Q: What does r²SCAN+rVV10 give for (Zn, Ta) co-doped BaZrO3 perovskite (1 Zn and 2 Ta on Zr sites per 8 f.u.) (lowest arrangement found, stress-free, space group P4/mmm) (remark: not checked against measurements; its symmetry isn't settled)?
A: The effective CN of Zn atoms is 5.8, the maximum displacement of zinc atoms from their ideal sites is 0.00 Å, the average length of the bonds to tantalum is 1.995 Å, the shortest Ta–ligand distance is 1.958 Å, the effective CN of Ta atoms is 6 and the maximum displacement of tantalum atoms from their ideal sites is 0.00 Å.

Task: estimate the r²SCAN+rVV10 result for B3 (zinc blende) ZnO containing 8.33 at.% substitutional Li (cation-site basis) and 4.17% compensating V_O (O-site basis) (stress-free, one quasi-random Zn44Li4O46 cell).
Answer: average effective coordination number of Zn 3.9, average bond distance of Zn to its bonded neighbors 1.957 Å, average effective coordination number of Li 3.2, average bond distance of Li to its bonded neighbors 1.886 Å, average effective coordination number of O 4.0 and average bond distance of O to its bonded neighbors 1.952 Å

Task: estimate the r²SCAN+rVV10 result for sphalerite-structure ZnO:(Li,B) with 4.17 at.% Li and 4.17 at.% B relative to all cations (stress-free, one quasi-random Zn44Li2B2O48 cell).
Answer: average effective coordination number of Zn 3.9, average bond distance of Zn to its bonded neighbors 1.962 Å, average effective coordination number of B 4.0, average bond distance of B to its bonded neighbors 1.514 Å, average effective coordination number of Li 3.8 and average bond distance of Li to its bonded neighbors 1.933 Å

Task: estimate the r²SCAN+rVV10 result for layered hexagonal (held flat) ZnO with Se on 2.08% of the anion sites (stress-free, Zn48O47Se cell).
Answer: average effective coordination number of Zn 4.2, average bond distance of Zn to its bonded neighbors 2.021 Å, average effective coordination number of O 4.3, average bond distance of O to its bonded neighbors 2.020 Å, average effective coordination number of Se 4.9 and average bond distance of Se to its bonded neighbors 2.357 Å